Simulation summary

compound & system & theory & remark & result \\
\hline
SiO$_{2}$ (amorphous, OH surface density 4.1/nm²) & etch step (*O)3SiF + HCl(g) + H2O(g) → (*O)2SiClF + *OH + H2O(g) (HCl breaking the Si-O back bond, with H2O as the proton's relay), reacting Si: initial d(Si-F) = 1.58 Å, d(Si-O) = 1.60, 1.61, 1.63 Å, 1.63 Å bond broken, 1.45 nm² supercell & HSE06-D3(BJ)//r2SCAN+rVV10 with a CCSD(T) cluster correction & not checked against measurements; one patch of a glass that a learned potential made; one site of one small amorphous model; the reference surface relaxed to a lower form; the surface is metastable, as it has a lower form & energy change on co-adsorbing the two unreacted molecules (negative means bound) -0.80 eV; ΔE$_{rxn}$ with reactants and products at infinite separation -0.61 eV; ΔE$_{rxn}$ from isolated reactants to adsorbed products (before desorption) -1.33 eV; energy required to desorb the volatile reaction product 0.73 eV \\
Si(111) terminated with one H per outermost Si atom & etch step (*Si)SiF3 + HF(g) + H2O(g) → *SiH + H2O(g) + SiF4(g) (HF breaking the last Si-Si back bond, with H2O as the proton's relay; once the site has reacted with 2 HF), periodic surface cell, 1.15 nm² in area & HSE06-D3(BJ)//r2SCAN+rVV10 & not checked against measurements & total co-adsorption energy of the two molecules in the initial state, negative for binding -0.75 eV; ΔE$_{rxn}$ (separated reactants → separated products, most favourable site found) -1.55 eV; energy of reaction from the isolated reactants to the adsorbed products, without desorption -1.30 eV \\
amorphous Si3N4 with 4.3 NH2 and 4.3 NH per nm² & etch step (*N)2(*NH)SiF + HF(g) + H2O(g) → (*N)(*NH)SiF2 + *NH + H2O(g) (HF breaking the Si-N back bond (to *N), with H2O as the proton's relay), at the Si that starts bonded to F at 1.61, N at 1.70, N at 1.78 and N at 1.82 Å, whose 1.78 Å bond breaks, 1.16 nm² cell & rev-vdW-DF2//r2SCAN+rVV10 & not checked against measurements; one patch of a glass that a learned potential made; one site of one small amorphous model; the surface is metastable, as it has a lower form & energy change on co-adsorbing the two unreacted molecules (negative means bound) -1.33 eV; reaction energy ΔE at the most favourable site found (isolated reactants to isolated products) -1.90 eV \\
Ge(100)-(2×1):H with one H per dimer atom & etch step (*Ge)2(*GeH)GeH + H2O(g) + H2O(g) → (*Ge)2GeH(OH) + *GeH2 + H2O(g) (H2O breaking the Ge-Ge dimer bond, with a second H2O as the proton's relay), simulation box with 1.28 nm² in-plane area & RPBE//r2SCAN+rVV10 & not checked against measurements & energy change on co-adsorbing the two unreacted molecules (negative means bound) 0.01 eV; ΔE$_{rxn}$ with reactants and products at infinite separation 0.43 eV; ΔE$_{rxn}$ from isolated reactants to adsorbed products (before desorption) 0.43 eV; energy required to desorb the volatile reaction product 0.00 eV \\